Calculated properties

Formula & Space group & Case & Method & Remark & Result & observed \\
\hline
potassium thallium oxide KTlO & R3̄m, rhombohedral & - & DFT (LDA) & - & hole effective mass (harmonic mean over directions) 2.267 m_e; Hill shear modulus 8.39 GPa; aggregate Young's modulus Y (VRH) 22.88 GPa; elastic stiffness constant C11 47.86 GPa; elastic stiffness constant C12 35.03 GPa & - \\
lanthanum indium telluride La₂InTe & P4/mmm, tetragonal & - & DFT-PBEsol & - & elastic stiffness constant C44 12.33 GPa; directionally averaged bare plasma frequency 3.137 eV; bare in-plane plasma frequency ω_p,ab 2.948 eV; intraband plasma energy for polarisation parallel to the c axis 3.485 eV; mean ρ_0 × λ over crystal directions 21.31 10⁻¹⁶ Ω m²; product of resistivity and electron mean free path in the ab plane 23.16 10⁻¹⁶ Ω m² & - \\
Mg-Y-Ag-Au compound Mg₂Y₂AgAu₃ & I4mm, tetragonal & - & DFT-HSE06 & - & density of states within about 0.4 eV of the Fermi energy 0.432 states/eV per atom; highest Gamma-point phonon wavenumber of the calculated cell 224.1 cm^-1; enthalpy of mixing ΔH_mix from the P4/mmm end members MgYAu₂ and MgYAg₂ -6.768 meV per atom & - \\
tantalum ruthenium germanide TaRu₂Ge & Fm3̄m, cubic & - & TM & - & density of states within about 0.2 eV of the Fermi energy 1.356 states/eV per atom; average v_F 1.948 10⁵ m/s & - \\
Ru-Rh-Ga compound RuRh₃Ga₄ & P4/mmm, tetragonal & - & PET-OMAD-S (machine-learned potential) & - & elastic stiffness constant C44 87.49 GPa; ν_H 0.316; polycrystalline longitudinal sound velocity 5.288 km/s; transverse elastic wave velocity in the polycrystal 2.743 km/s; Θ_D (elastic) 385.5 K & - \\
CaMg2Zn3 & P4/mmm & - & rMS-RPBEl & - & density of states within about 0.4 eV of the Fermi energy 0.384 states/eV per atom & - \\
Mg2AsPS6 & R3 & - & r2SCAN+D3(BJ) & - & elastic stiffness constant C13 6.59 GPa; elastic stiffness constant C33 33.23 GPa; elastic stiffness constant C44 8.59 GPa; ν_H 0.230 & - \\
cobalt palladium nickel arsenide CoPd₂Ni₃As₃ & Amm2, orthorhombic & - & DFT-r2SCAN & - & mean bond length at the Pd site for 11-fold coordination 2.710 angstrom & - \\
HgGeF6 & R-3 & - & WC & - & computed lowest direct bandgap 2.798 eV & - \\
cesium manganese selenide CsMnSe₂ & I4̄m2, tetragonal & - & DFT-HSE06 & - & atomic volume 31.4 Å³ per atom & - \\
PbSn₄SeTe₄ & I4mm, tetragonal & - & HISS & - & atomic volume 32.0 Å³ per atom & - \\
magnesium zinc oxide Mg₂ZnO₃ & Immm, orthorhombic & - & DFT-r2SCAN & without LO-TO splitting & maximum zone-center phonon frequency (no LO-TO splitting) 505 cm^-1 & - \\
Mg₂SiO₄ & P3̄m1, trigonal & +2.4% [112̄0] uniaxial strain & optB88-vdW & - & computed lowest direct bandgap 4.803 eV & unstrained Mg2SiO4 (forsterite, Pnma): band gap = 8.8 eV (298 K, approximate value) \\
ZrSi₃CGe₃ & Pmm2, orthorhombic & - & DFT-HSE06 & without LO-TO splitting & maximum zone-center phonon frequency (no LO-TO splitting) 706 cm^-1 & - \\
ordered AlAs₀.₂Sb₀.₈ & R3m, rhombohedral & +1% [11̄00] uniaxial strain & DFT-PBEsol & - & strain energy 0.697 meV per atom; σ (uniaxial, tension positive) 0.803 GPa & - \\
ZnCN₂ & R3̄m, rhombohedral & - & PET-MAD-S 1.6 (machine-learned potential) & - & compression modulus 119 GPa & - \\
Hf-Zr-Rh-Ga compound HfZr₂Rh₆Ga₃ & Immm, orthorhombic & - & SevenNet-0 (machine-learned potential) & - & lowest Γ-point phonon frequency excluding acoustic modes (imaginary reported as negative) 60.80 cm^-1 & - \\
NaSnBr3 & Cmc21 & +1.5% biaxial strain in the (010) plane, other dimensions held & r2SCAN+rVV10 & without LO-TO splitting & maximum zone-center phonon frequency (no LO-TO splitting) 187 cm^-1 & - \\
half-Heusler TaFeSb & - & - & DFT-r2SCAN & - & conduction-band effective mass 0.35 m_e & - \\
ordered Mg₀.₅Zn₀.₅Te & Pmc2₁, orthorhombic & - & DFT-r2SCAN & without LO-TO splitting & maximum zone-center phonon frequency (no LO-TO splitting) 260 cm^-1 & - \\
sodium gold iodide NaAuI₂ & P6₃/mmc, hexagonal & - & DFT-r2SCAN & - & density 4.711 g/cc; mean nearest-neighbour distance 2.722 angstrom; a 4.806 angstrom; cell length c 16.70 angstrom; mean distance d_avg of the 6 nearest atoms from the Na site 3.211 angstrom & - \\
lithium tin fluoride Li₂SnF₆ & P3̄1m, trigonal & - & DFT (LDA) & - & mean clamped-ion dielectric constant 2.232; mean long-wavelength refractive index 1.494; Δn (n_e − n_o) 0.003 & - \\
Rb2O & P63/mmc & - & SevenNet-l3i5 (machine-learned potential) & - & relative energy vs. the Fm3̄m polymorph -16.26 meV per atom & - \\
ZrSn₂S₅Se & P3m1, trigonal & (0001) biaxial strain, ε = -1.6% & DFT (LDA) & - & atomic volume 21.4 Å³ per atom & - \\
Pd-Tl compound Pd₇Tl & I4/mmm, tetragonal & - & MS-B86bl & - & density of states within about 0.2 eV of the Fermi energy 1.334 states/eV per atom & - \\
Ga2SbTeSe3 & Cm & - & DFT-HSE06 & - & ΔE_f -0.36 eV/atom & - \\
InAl5As4Sb2 & P3m1 & - & DFT-HSE06 & doubtful: it includes the strain energy of another functional's geometry & ΔE_f -0.42 eV/atom & - \\
Ga3AlAsSb3 & P3m1 & -3% uniaxial strain along [11-20] & HSE12s & - & strain energy 7.807 meV per atom; σ (uniaxial, tension positive) -3.100 GPa & - \\
Ge9C & R3m & -0.8% uniaxial strain along [0001] & GFN1-xTB (tight binding) & - & computed E_gap 0.00 eV & - \\
ordered Cs₀.₇₅K₀.₂₅H & Pm3̄m, cubic & - & r2SCAN+D3(BJ) & - & conduction-band effective mass 0.53 m_e & - \\
Y₃As₂Bi & P3̄m1, trigonal & (0001) biaxial strain, ε = -1.6% & DFT-HSE06 & - & lowest Γ-point phonon frequency excluding acoustic modes (imaginary reported as negative) 82.87 cm^-1 & - \\
Li-V-Co-Al compound LiVCoAl & F4̄3m, cubic & (001) biaxial strain, ε = +2.4% & DFT-HSE06 & - & computed lowest direct bandgap 1.230 eV; strain energy 12.02 meV per atom; avg. in-plane stress (+ = tension) 6.768 GPa & - \\